Calculated properties

Ag on Zn's site next to Na on Zn's site in wurtzite ZnO [P63mc] (charge -1, spin 1/2, about Cs symmetry, nucleus: Na with 4 O at 2.17 to 2.25 Å, part of the defect, 2.96 Å from the atom with the most spin) was studied in hybrid DFT (HSE06) (remark: sensitive to the k-mesh; the isotropic part lacks core polarization), where its isotropic ²³Na hyperfine coupling a equals -3.92 MHz and its axial ²³Na hyperfine coupling b (A∥ = a + 2b) equals -0.56 MHz.